Formula & Symmetry & Functional & Result \\
\hline
Sc$_5$ZrRu$_4$ & P4/mmm & r²SCAN & mean net atomic charge of Sc from Bader analysis 1.43 e; mean net atomic charge of Zr from Bader analysis -0.50 e; mean net atomic charge of Ru from Bader analysis -1.66 e \\
AmHP$_4$O$_{12}$ & P$\bar{1}$ & r²SCAN & mean net atomic charge of Am from Bader analysis 2.33 e; mean net atomic charge of H from Bader analysis 0.68 e; mean net atomic charge of P from Bader analysis 3.89 e; mean net atomic charge of O from Bader analysis -1.55 e \\